First-principles data

Pb4Pt (space group P4/nbm), external pressure of 3 GPa by PBEsol -> (V − V0)/V0 -4.447 %
C2Ti3 MXene (space group P63/mmc), external pressure of 6 GPa by PBEsol -> (V − V0)/V0 -3.643 %
GeC (germanium carbide) (space group P63/mmc), external pressure of 0.5 GPa by r2SCAN+D3(BJ) -> (V − V0)/V0 -1.649 %
AlBi2FeO6 (space group P4/mmm), external pressure of 6 GPa by PBE -> (V − V0)/V0 -3.002 %
Cs2O12SrV4 (space group P4/mmm), external pressure of 1.5 GPa by PBEsol -> (V − V0)/V0 -2.629 %
TiNb (space group R-3m), at 2.5 GPa by PBE -> (V − V0)/V0 -1.761 %
BeAl (space group P-6m2), at 12 GPa by LDA -> (V − V0)/V0 -9.506 %
NbMoN2 (space group P3m1), at 2 GPa by PBE -> (V − V0)/V0 -0.908 %
S3SeW2 (space group P3m1), external pressure of 4.5 GPa by PBE+D3(BJ) -> (V − V0)/V0 -6.161 %
Hf4Nb (space group P-3m1), external pressure of 1.5 GPa by LDA -> (V − V0)/V0 -1.150 %
Ba2HgB2O6 (space group R-3m), at 7.5 GPa by PBE -> (V − V0)/V0 -8.371 %
Sc8AlInN10 (space group R-3m), at 3 GPa by PBE -> (V − V0)/V0 -1.452 %
NaInO2 (space group R-3m), at 10 GPa by PBE -> (V − V0)/V0 -8.736 %
AlBN2 (space group P-3m1), at 0.5 GPa by PBE+D3(BJ) -> (V − V0)/V0 -2.088 %
Ba3O9Ti2Zr (space group P4mm), external pressure of 10 GPa by PBEsol -> (V − V0)/V0 -5.201 %
Mo2N6WZr3 (space group P3m1), external pressure of 5 GPa by r2SCAN -> (V − V0)/V0 -1.665 %